First-principles data

Within r2SCAN meta-GGA, an indium self-interstitial (In(i)) in ZB indium monophosphide (in the q = +3 charge state) is found to have a Bader charge of one In atom 0.0 Å from the defect center of 0.81 e, a mean Bader charge on 4 P atoms at 2.6 Å from the defect centre of -0.90 e, a mean Bader charge on 6 In atoms at 3.2 Å from the defect centre of 0.81 e and a mean Bader charge on 5 P atoms at 5.0 Å from the defect centre of -0.80 e. Within r2SCAN meta-GGA, aluminum incorporated on the indium sublattice complexed with nitrogen incorporated on the oxygen sublattice (Al(In)–N(O)) in bixbyite diindium trioxide (+1 charge state, on the indium site with 6 oxygen neighbors between 2.13 and 2.23 Å) is found to have a mean Bader charge on 2 In atoms at 3.7 Å from the defect centre of 1.93 e, a mean Bader charge on 2 O atoms at 3.8 Å from the defect centre of -1.28 e, a Bader charge of one In atom 3.8 Å from the defect center of 1.89 e, a Bader charge of one O atom 3.9 Å from the defect center of -1.28 e, a Bader charge of one O atom 4.4 Å from the defect center of -1.27 e and a Bader charge of one O atom 4.6 Å from the defect center of -1.28 e. Within r2SCAN meta-GGA, an oxygen divacancy (V(O)–V(O)) in indium gallium zinc oxide (space group P2/m) (ordered Ga/Zn rows, defect charge +2, site: O, first shell: 1 × Zn at 1.98 Å, 3 × In at 2.15–2.17 Å) (remark: the vacancy's electrons may be shared out unevenly) is found to have a mean Bader charge on 2 In atoms at 1.6 Å from the defect centre of 1.35 e, a Bader charge of one O atom 2.7 Å from the defect center of -1.28 e, a mean Bader charge on 3 O atoms at 2.8 Å from the defect centre of -1.28 e, a mean Bader charge on 2 In atoms at 3.1 Å from the defect centre of 1.86 e, a Bader charge of one O atom 3.3 Å from the defect center of -1.29 e and a Bader charge of one O atom 3.4 Å from the defect center of -1.29 e.